DFT results

r2SCAN+rVV10 predicts that a-As–Te–Se–S (25 at.% As, 7 at.% Te, 44 at.% Se and 24 at.% S) (remark: a learned potential made the glass) has a mass density (ρ) of 3.998 g cm⁻³, a Young's modulus of elasticity of 13.6 GPa, an average CN of 2.28, an avg. bond length of 2.375 Å and a per-atom formation energy of 0.0103 eV atom⁻¹.